[PBEsol+D3] Ga4Se3S (Pmn21, no. 31), neutral S monovacancy, vs. pure elements, 32 atoms/cell (remark: doubtful: it includes the strain energy of another functional's geometry): defect formation energy = 3.32 eV
[SevenNet-0 (machine-learned potential)] Ba2EuNbO6 (I4/m), neutral O vacancy (6-fold site), 30-atom cell, from the pure elements: defect formation energy = 2.57 eV
[WC] MoTaCN (P-3m1, no. 164), neutral antisite Ta on the Mo sublattice, 32 atoms per supercell: density of electronic states g(E) within roughly 0.4 eV on either side of the Fermi level = 0.306 states/eV per atom
[r2SCAN+rVV10] Al3CrLa2 (P63/mmc, no. 194): magnetic moment per atom = 0.55 Bohr magnetons per atom
[HSE06] Zn2SeTe (I-42d, no. 122), (110)-oriented surface, 14.5 Å thick: computed VBM–CBM gap = 2.52 eV; vs measured: bulk ZnSe0.5Te0.5 (alloy, F-43m): band gap = 2.12 eV
[PBEsol] MnFe2Co3 (Cmmm), (010) surface, 8.0 Å film: magnetic moment per atom = 2.16 Bohr magnetons per atom
[PBEsol] Zn2PtCo (Fm-3m, no. 225), (110)-oriented surface, 10.4 Å thick (remark: doubtful): computed VBM–CBM gap = 0.00 eV
[r2SCAN+SOC] CuTa8N9 (R3m, no. 160), small pair separation: density of electronic states g(E) within roughly 0.4 eV on either side of the Fermi level = 0.243 states/eV per atom, E(pair) − E(isolated defects) = -1.077 eV
[Stillinger-Weber (force field)] Hg2Cd2SSe3 (P3m1, no. 156): K0 = 56 GPa
[HSE06] Ag3Ca4Ge (R-3m, no. 166), Bi substitutional on Ge, 1/4 substitution: density of electronic states g(E) within roughly 0.4 eV on either side of the Fermi level = 0.388 states/eV per atom
[optB88-vdW] rhombohedral Sb: density of electronic states g(E) within roughly 0.4 eV on either side of the Fermi level = 0.157 states/eV per atom
[HSE06] Ga4InP4As (Cm, no. 8), Sn substitutional on Ga (site 3 of 4), 1/12 substitution (remark: doubtful: it includes the strain energy of another functional's geometry): ΔE_sub = 2.16 eV